First-principles data

Task: estimate the r²SCAN result for Si solute atom at the [1-10]-axis Σ11 symmetric tilt CSL boundary on the (332) plane of fcc Cu (replacing Cu at the most open boundary site, coverage of one solute atom per 1.20 nm²) (remark: this method missed its lab check).
Answer: E_seg vs. substitutional solute in bulk Cu (E_seg < 0: segregation favored) 0.01 eV

Task: estimate the r²SCAN result for the 10 non-hydroxyl O atoms (those within 4 Å of the defect) at interstitial H (charge -1; as a hydroxyl; nearest metals Zn at 2.5 Å, Zn at 2.6 Å, Zn at 2.7 Å, Zn at 2.7 Å and In at 2.9 Å) in a-InZnO (In:Zn = 1:3) (remark: not checked against measurements; a learned potential made the glass; it may ionize in a larger cell; metals trap two of the electrons, and in HSE06 such forms are almost never as stable as charge +1; includes a lasting rearrangement of the glass; without the cell's charged background, about 0.2 eV higher per unit of positive charge).
Answer: average initial-state O 1s BE shift vs. the same atoms in the defect-free cell -0.06 eV

Task: estimate the LAK on r²SCAN geometries result for an O atom (bonded to 3 In at 2.05 to 2.06 Å) in a-InZnO (In:Zn = 5:1) (defect-free, melt-quenched sample 5) (remark: such values missed their lab check; a learned potential made the glass).
Answer: C_Q (e²qQ/h) of ¹⁷O 4.86 MHz

Task: estimate the GGA-PBEsol result for the wurtzite polymorph of Al0.67Sc0.33N with As substituting for 8.33 of every 100 anions (fully relaxed Al32Sc16N44As4 supercell, one special quasi-random structure).
Answer: static k value perpendicular to the c-axis at fixed strain 11.62 and static dielectric tensor component ε_33 at fixed strain 15.16

Q: What does r²SCAN+rVV10 give for the etch step *Al + *NH + HF(g) + HF(g) → *Al-F + *NH-H + HF(g) (HF splitting its H-F bond over Al and NH, with a second HF as the proton's relay) on AlN(10-10), with one OH on each top Al and one H on each top N (0.93 nm² cell) (remark: the surface is metastable, as it has a lower form)?
A: The HOMO level of the slab before the etch step (E_vac = 0) is -6.95 eV and the lowest unoccupied level of the slab relative to the vacuum level before reaction is -1.85 eV.

Q: What does GGA-PBEsol give for the band of the Si-O stretch of OH bonded to Si (mixed with the bend of OH bonded to Si; motion of the slab's own bonds; the higher in wavenumber of 2 such; 2 modes per cell) at the reacting site after the step O-H* + Si(nPr)(OMe)3 → O-Si(OMe)3* + C3H8 on amorphous SiO2 with 4.1 OH/nm² (1.5 nm² per periodic cell) (remark: one small patch, and a learned potential made the glass; the product may have lower forms)?
A: The ⟨d⟩ of the stretching bonds is 1.615 Å.

Task: estimate the HSE06 on r²SCAN geometries result for AlAs (F-43m, No. 216) ((111)[11-2] shear at a constant hydrostatic pressure of 8 GPa, other stress components relaxed, stress and strain relative to the hydrostatic state) (remark: not checked against measurements).
Answer: ideal shear strength τ_max (estimated at the strain where the r2SCAN stress peaks) 4.71 GPa

Task: estimate the GGA-PBEsol result for an individual Ir atom on the (0001) surface of Zr (remark: the same calculation in r2SCAN+rVV10 missed its lab check on metal adatoms; the adatom is metastable, as it's lower once it enters or rearranges the surface).
Answer: adsorption energy referenced to the isolated gas-phase atom (negative if bound) -9.080 eV